We ran LAK ΔSCF on r2SCAN geometries on a Ga atom (with a share of the trapped electrons; neighbours O at 1.89, 1.96 and 1.96 Å; nearest metal Ga at 2.51 Å; 1.84 Å from the defect) at an O vacancy (charge 0; the missing O was bonded to 1 In and 2 Ga; nearest metals Ga at 1.6 Å, Ga at 1.8 Å, In at 2.3 Å, Zn at 2.9 Å and Zn at 3.0 Å) in a-InGaZnO4 (remark: not checked against measurements; a learned potential made the glass) and found that its Ga 2p core-level binding energy shift relative to the Ga average in the defect-free film is -0.25 eV.